BaMg6Ag4 (P-6m2) by N12 -> density of states N(E) averaged over approximately EF ± 0.4 eV 0.542 states/eV per atom